Computed values

- In₅GaP₆ (Cm), neutral Vac_P (site 4 of 6), pure-element reservoirs, 36-atom supercell: HSE06 hybrid DFT (remark: doubtful: it includes the strain energy of another functional's geometry) ΔEf 3.3 eV
- TaNb₂ (Cmmm), neutral Ta_Nb (next to 4 Nb and 4 Ta), 24-atom supercell, Ta-rich conditions: r2SCAN+SOC (remark: doubtful: it includes the strain energy of another functional's geometry) ΔEf 0.0 eV
- ordered Mg₀.₅Cd₀.₅S₀.₇₅Se₀.₂₅ (Cm), neutral Vac_Mg (next to 4 S), pure-element reservoirs, 32-atom supercell: r2SCAN meta-GGA ΔEf 6.3 eV
- Cd₂Zn₄S₅Se (Cm), neutral Cdᵢ, pure-element reservoirs, 36-atom supercell: MS0 (remark: doubtful: it includes the strain energy of another functional's geometry) ΔEf 3.5 eV
- ordered SnPtS₀.₅Se₃.₅ (P1), neutral Vac_Pt (next to 6 Se), pure-element reservoirs, 36-atom supercell: TPSS (remark: doubtful: it includes the strain energy of another functional's geometry) ΔEf 2.7 eV
- Ge2Si5C (Amm2), neutral Si vacancy (site 3 of 4), 32-atom cell, from the pure elements: HSE06 hybrid DFT (remark: doubtful: it includes the strain energy of another functional's geometry) ΔEf 2.1 eV
- Ga₇P₂As₅ (I-4m2), neutral Ga_P, pure-element reservoirs, 28-atom supercell: r2SCAN meta-GGA ΔEf 2.5 eV
- NiNb₂S₆ (C2/m), neutral Sᵢ, pure-element reservoirs, 27-atom supercell: vdW-DF-cx (remark: doubtful: it includes the strain energy of another functional's geometry) ΔEf 0.7 eV
- BiSb2Te4 (R-3m), neutral Sb-on-Te antisite (3-fold site), 28-atom cell, from the pure elements: rev-vdW-DF2 (remark: doubtful: it includes the strain energy of another functional's geometry) ΔEf -0.1 eV
- ordered In₀.₇₅Ga₀.₂₅P₀.₅As₀.₅ (Fmm2), neutral Gaᵢ, pure-element reservoirs, 32-atom supercell: r2SCAN+D4 (remark: doubtful: it includes the strain energy of another functional's geometry) ΔEf 2.9 eV
- Hf₂CSn (R-3m), neutral Vac_C, pure-element reservoirs, 28-atom supercell: MS-PBEl (remark: doubtful: it includes the strain energy of another functional's geometry) ΔEf 3.1 eV
- Sn2OF2 (C2/m), neutral O vacancy, 30-atom cell, from the pure elements: r2SCAN+rVV10 ΔEf 4.2 eV
- Pb2Se5 (P1), neutral Se vacancy (site 4 of 5), 35-atom cell, Pb-rich: SevenNet-l3i5 (machine-learned potential) ΔEf -0.1 eV
- TaPt₃Se₆Te₂ (P3m1), neutral Vac_Se (site 1 of 6), pure-element reservoirs, 36-atom supercell: DFT-LDA (remark: doubtful: it includes the strain energy of another functional's geometry) ΔEf 2.6 eV
- RuIr₃ (Pm-3m), neutral Vac_Ru, 32-atom supercell, Ru-rich conditions: GGA-PBEsol ΔEf 1.8 eV
- Sc3Cd2InO8 (Cm), neutral O vacancy (site 8 of 8), 28-atom cell, from the pure elements: DFT-LDA (remark: doubtful: it includes the strain energy of another functional's geometry) ΔEf 3.3 eV
- ordered Cd₀.₅Hg₀.₅S₀.₇₅Te₀.₂₅ (Pm), neutral Te_S (site 2 of 3), pure-element reservoirs, 32-atom supercell: DFT-LDA ΔEf 0.7 eV
- SrAg₂Zn (R3m), neutral Hᵢ, pure-element reservoirs, 32-atom supercell: HSE06 hybrid DFT (remark: doubtful: it includes the strain energy of another functional's geometry) ΔEf -0.2 eV
- In₂GaAl₃P₆ (P3m1), neutral Vac_Al (site 2 of 3), pure-element reservoirs, 36-atom supercell: r2SCAN meta-GGA ΔEf 5.3 eV
- Pd₅Au₂Sb (C2/m), neutral Oᵢ, pure-element reservoirs, 32-atom supercell: MACE-MPA-0 (machine-learned potential) ΔEf 0.8 eV
- Sn₃SbBi₃ (P-1), neutral Biᵢ, pure-element reservoirs, 28-atom supercell: GGA-PBEsol ΔEf 1.1 eV
- Hf3Zr3VBi2 (P31m), neutral V interstitial, 27-atom cell, from the pure elements: r2SCAN meta-GGA ΔEf 2.7 eV
- In3Ga5As8 (Pm), neutral Ga-on-In antisite (site 3 of 3), 32-atom cell, from the pure elements: PBEsol+D3(BJ) (remark: doubtful: it includes the strain energy of another functional's geometry) ΔEf -0.1 eV
- ScNb₂Rh₉ (P4/mmm), neutral Nb_Sc, pure-element reservoirs, 48-atom supercell: GGA-PBEsol ΔEf 0.0 eV